First-principles data

INT2 structure on the aqueous-phase pathway for Si–O scission of Si(OSiH<sub>3</sub>)(OH)<sub>2</sub>-OH (a molecular model of SiO<sub>2</sub>) by the H<sub>2</sub>F<sub>3</sub>⁻ anion, 3 further explicit waters, etchant at 1 mol/L, associative path; at this point: adduct | B3LYP-D4/C-PCM | Si–O_LG distance (LG: leaving group) 1.859 angstrom | d(Si–F) of the new bond 1.714 angstrom | angle subtended at the central atom by the added group and the leaving group 179 °
gaseous Ga(tBu)2, name: bis(tert-butyl)gallium | binary-encounter-Bethe (BEB) theory on G0W0 levels//ωB97X-D3(BJ) (remark: this method missed its lab check) | maximum total electron ionization cross section σ<sub>max</sub> 27.9 Å²
the gas-phase dissociative ionization e⁻ + CrO2(OH)(OiPr) → CrO2(OiPr)⁺ (rearranged) + OH + 2 e⁻ | PBE0-D3(BJ)//ωB97X-D3(BJ) (remark: not checked against measurements) | 0 K thermochemical threshold energy 11.59 eV
surface reaction CH<sub>3</sub>OH* → CH<sub>2</sub>OH* + H* over Ru(10-15) in the presence of 1.8 adsorbed acac groups per nm², 1.69 nm² cell, acac: acetylacetonate | RPBE//rev-vdW-DF2 (remark: not checked against measurements) | reaction energy E<sub>rxn</sub>, non-interacting separate adsorbates -0.12 eV
OsSi (Pm-3m), free-standing 3.95 nm thick (110) film, 19 atomic layers, 300 K, current along [1-10] | PBEsol + non-self-consistent spin-orbit coupling on rescaled r2SCAN geometries (remark: not checked against measurements) | width-normalised Sharvin conductance G<sub>Sh</sub>/W 14.2 G₀/nm | G<sub>ballistic</sub>/A 0.279 ×10¹⁵ S/m² | bulk-normalized ballistic conductance per area 0.816 | electrical conductivity normalized to the bulk value for the same constant relaxation time 0.507
interstitial O in amorphous In-Ga oxide (In:Ga = 2:1), at a site where it rests at charge 0 as a peroxide ion, with O bonded to Ga at 2.14 Å, In at 2.24 Å, In at 2.44 Å, and O bonded to Ga at 2.05 Å, In at 2.23 Å, In at 2.40 Å, In at 2.63 Å, Fermi level at the conduction band minimum, against ½O2 | HSE06 (remark: a learned potential made the glass; not checked against measurements, and a related check on crystals missed; a single hole may be bound too weakly; one site in one model; a lower form of another sort isn't counted) | formation energy in charge state -1 0.21 eV
gas-phase dissociation GaMe3(thf)⁺ → GaMe2(thf)⁺ + CH3, thf: tetrahydrofuran | ωB97M-V//ωB97X-D3(BJ) (remark: not checked against measurements) | 0 K dissociation energy 0.38 eV
a-InGaZnO (In:Ga:Zn = 2:3:1), Zn atom (bonded to 4 O; 2.77 Å from the defect) at interstitial H (charge -1; as a hydroxyl; nearest metals Ga at 2.3 Å, Zn at 2.5 Å, Zn at 2.8 Å, Ga at 2.9 Å and In at 2.9 Å) | r2SCAN (remark: not checked against measurements; a learned potential made the glass; it may ionize in a larger cell; metals trap two of the electrons, and in HSE06 such forms are almost never as stable as charge +1; without the cell's charged background, about 0.2 eV higher per unit of positive charge; with the core hole its sign may differ) | initial-state ΔBE(Zn 1s) vs. the Zn mean in the defect-free film -0.30 eV | Zn 1s BE shift (initial state only, same atom, defective minus pristine) -0.04 eV
amorphous GeSe2, one NH3 molecule, at one cell's lowest site, centred 2.62 Å from the nearest atom of the undisturbed glass, closest contact N to Ge 2.25 Å | r2SCAN on r2SCAN+rVV10 geometries (remark: not checked against measurements; a learned potential made the glass) | E<sub>sol</sub> (vs. free gas, < 0 if bound) -0.31 eV
bare rutile SnO2(110), top Sn atom (originally bonded to 5 O) carrying 4 CF3COO (the surface has 4 H on its O atoms), 1.29 nm² cell | r2SCAN+rVV10 (remark: a state may be metastable; crowded by its periodic images; sensitive to the slab's thickness) | Bader charge on Sn 2.63 e | Q<sub>Bader</sub>(ligands, total) -2.84 e | outward relaxation of the Sn atom 2.05 angstrom | bond length from the Sn atom to its nearest bonded surface atom 2.16 angstrom | no. of Sn-surface bonds left 3
bare (110)-oriented tantalum surface, C atom (bonded to 3 H and Si, and to Ta of the surface) of intact adsorbed SiMe3(NHSiMe3), coverage = 0.81/nm2 | RPBE ΔSCF on r2SCAN+rVV10 geometries (remark: its lab check passed, but had no case like this) | C 1s core-level binding energy (CLBE, Fermi-level reference, aligned to one measured peak) 284.07 eV
(Ba, Nb)-codoped t-HfO<sub>2</sub> (P42/nmc) with dopants on 6.25% and 12.5% of cation sites, respectively, zero external stress, random alloy modelled by one Hf<sub>26</sub>Nb<sub>4</sub>Ba<sub>2</sub>O<sub>64</sub> SQS | r2SCAN+rVV10 (remark: not checked against measurements; the tetragonal cell is distorted, and is tetragonal only on average; the cell is held, and may deform if free) | average ion-clamped dielectric constant ε<sub>∞</sub> 4.80
Mo(110) with no preadsorbed species, band of the rock of CH2 bonded to C and two Mo (mixed with the twist of CH2 bonded to C and two Mo; one mode per cell) at the reacting site after the step Et* → CH2=CH2* + H* (earlier: Et is adsorbed alone), 1.1 nm² per periodic cell | r2SCAN+rVV10 (remark: not checked against measurements; the product may have lower forms) | out-of-plane IR intensity per cell 0.1 km/mol
platinum film growth reaction PtF<sub>6</sub>(g) + 3 CH<sub>3</sub>CH(CH<sub>3</sub>)OH(g) → Pt(s) + 3 CH<sub>3</sub>C(CH<sub>3</sub>)O(g) + 6 HF(g) | rev-vdW-DF2 (remark: this method missed its lab check, putting depositions too far uphill) | electronic energy change of the reaction, ΔE -6.38 eV | reaction Gibbs energy at 200 °C with all gaseous species at partial pressures of 1 bar -10.33 eV | reaction Gibbs energy at 300 °C with all gaseous species at partial pressures of 1 bar -11.08 eV | reaction Gibbs energy at 400 °C with all gaseous species at partial pressures of 1 bar -11.83 eV
Ge(100)-(2×1), with one H on each dimer atom, surface Ge atom (bonded to 3 Ge, and to O of the adsorbate; level with the adsorbate-free surface's top heavy atom) beside reacted atomic O (turned into OH (with H from the slab, on Ge)), coverage 0.78 per nm² | r2SCAN ΔSCF on r2SCAN+rVV10 geometries (remark: a 3p hole stands in for the 3d one; other products may be lower) | Ge 3d5/2 BE (vs. E<sub>vac</sub> of the adsorbate-free surface, one-point calibration to experiment) 34.17 eV | Ge 3d5/2 BE shift from the substrate signal 0.52 eV | Ge 3d5/2 BE shift from the substrate line (initial-state part only) 0.23 eV | final-state term of ΔE<sub>B</sub>(Ge 3d5/2) relative to the substrate peak 0.29 eV
monoclinic HfO2 (P21/c), Ag on Hf's site, charge +2, spin 1/2, about C1 symmetry, nucleus: Hf with 7 O at 2.02 to 2.24 Å, 2.15 Å from the atom with the most spin | r2SCAN on HSE06 geometries | net spin within the atom's Voronoi cell -0.011 electrons
wet-etch step in which aqueous F⁻ breaks the Si-H bond on silicon (modeled as the cluster SiH(SiH<sub>3</sub>)(OH)-H), plus 3 explicit H2O, etchant conc. 1 M, proceeding associatively | B3LYP-D4/C-PCM (remark: this method missed its lab check) | increase in Gibbs energy at 25 °C across the pair of points setting the barrier in ωB97M-V 94.6 kJ mol⁻¹
gallium phosphide (No. 216), recoil event initiated on the phosphorus sublattice, primary knock-on atom with 4 bonds to Ga, directed along [0.32 -0.48 1], 26° from head-on with a bonded neighbor, aimed 1.0 Å wide of the Ga atom 2.1 Å ahead, 144-atom system at 0 K | r2SCAN molecular dynamics (remark: not checked against measurements; may be off, as a trajectory didn't conserve energy well) | minimum recoil energy to leave any persistent lattice defect 37.4 eV | threshold displacement energy for Frenkel pair formation (not necessarily involving the struck atom) 41.0 eV
a-InGaZnO (In:Ga:Zn = 2:1:2), O atom (bonded to 1 In, 1 Ga and 1 Zn; 3.00 Å from the defect) at an O vacancy holding two H (charge +2; as one H on metal and a hydroxyl; the missing O was bonded to 1 In, 1 Ga and 1 Zn; nearest metals Ga at 1.7 Å, In at 2.3 Å, Zn at 2.4 Å, In at 3.3 Å and Zn at 3.4 Å) | r2SCAN (remark: such values missed their lab check; a learned potential made the glass) | ¹⁷O C_Q 3.98 MHz | asymmetry η<sub>Q</sub> of the quadrupole coupling tensor 0.30
surface step Rh(acac)3* → Rh(acac)2* + acac* on a slab of Rh(211) carrying 0.6 preadsorbed CH<sub>3</sub> per nm², 1.78 nm² cell, acac: acetylacetonate | harmonic transition-state theory on r2SCAN+rVV10//rev-vdW-DF2 (remark: the same calculation in rev-vdW-DF2 missed its lab check on clean surfaces' barriers; the energy of spin polarization is rev-vdW-DF2's; DFT didn't follow the whole path; the slab's lower magnetic state isn't used; may be too fast, as any rise to the separated fragments isn't counted) | log10(k<sub>1</sub>/s⁻¹), forward step, T = 200 °C 4.3 | log10(k<sub>1</sub>/s⁻¹), forward step, T = 300 °C 5.8 | log10(k<sub>1</sub>/s⁻¹), forward step, T = 400 °C 6.8
a-InGaZnO (In:Ga:Zn = 2:1:3), O atom (neighbours Ga at 1.87 Å (which has 5 O), Zn at 1.95 Å (4 O), In at 2.03 Å (5 O); 2.87 Å from the defect) at interstitial H (charge -1; as H on metal; nearest metals Zn at 1.5 Å, Zn at 1.8 Å, Zn at 1.9 Å, Zn at 2.9 Å and Zn at 3.4 Å) | r2SCAN (remark: not checked against measurements; a learned potential made the glass; usually not the lowest form at this charge; includes a lasting rearrangement of the glass; without the cell's charged background, about 0.2 eV higher per unit of positive charge; with the core hole its sign may differ) | initial-state ΔBE(O 1s) vs. the O mean in the defect-free film -0.60 eV | O 1s BE shift (initial state only, same atom, defective minus pristine) -0.73 eV
added Ca atom in a-SiCN:H (H content 21 at.%), q = 0, average of the lowest-energy sites of the cells | r2SCAN (remark: the glass is a bond-switching model; the guest binds to a flaw of the glass in some cells) | Bader charge on the Ca atom 1.57 e | total spin moment M<sub>tot</sub> 0.0 μ_B
diamond (carbon), complex of substitutional N and substitutional S, charge +2, spin 1/2, about C3v symmetry, nucleus: S with 3 C at 1.68 Å and 1 N at 1.98 Å, part of the defect, 1.98 Å from the atom with the most spin | PBEsol on HSE06 geometries | ³³S quadrupolar coupling constant C<sub>Q</sub> 19.6 MHz | net spin within the atom's Voronoi cell 0.338 electrons
interfacial Co in the Rh(111)/N-TaN(0001) coincidence interface (N-terminated TaN, WC structure type), solute coverage 1 atom per 1.00 nm², 16:13 coincidence cell, 13.9° rotation, TaN strained 1.5% and 1.5% | r2SCAN (remark: this method missed its lab check; an idealized interface, with no sites tried inside the TaN; the host has moments that may be an artifact; the fracture surfaces are metastable) | Rice-Wang change in work of separation per solute atom, solute on the TaN fracture surface (negative if embrittling) 0.15 eV | solute-induced change in the work of separation per unit area, with the solute left on the TaN fracture surface 0.02 J m⁻²